Calculated properties

[r²SCAN+rVV10 with HSE06 band edges] Mn2Au(001)/AgInO2(01-12) stack (remark: this method failed a lab check: a barrier's change between two metals on one substrate): electron barrier = -0.06 eV, hole barrier = 1.67 eV
[r²SCAN+rVV10 with HSE06 band edges] interface between Sr(001) and CaF2(110) (fluorite structure): electron barrier = 1.64 eV
[r²SCAN+rVV10 with HSE06 band edges] interface between Ni(111) and GaN(10−10) (wurtzite structure): electron barrier = 1.55 eV [observed: Ni on GaN: Schottky barrier for electrons = 0.96 eV (film, C-V)]
[r²SCAN+rVV10 with HSE06 band edges] Pnma Pt3Ge2(100) on P63/mmc SrAgP(0001) (remark: this method failed a lab check: a barrier's change between two metals on one substrate): electron barrier = 1.05 eV, hole barrier = -0.11 eV